Calculated properties

crystal & symmetry & system & method & energy of formation ΔE$_{f}$ at the BEEF-vdW level [eV per atom] & Bayesian error estimate for the energy of formation (BEEF-vdW) [eV per atom] & spread in the energy relative to the mixture of competing phases [meV per atom] & ensemble fraction with E < E(competing-phase mixture) [%] \\
\hline
Nb$_{5}$Ge$_{4}$ & P1, triclinic & compare: mixture & BEEF-vdW & -0.328 & 0.131 & 28 & 0.00 \\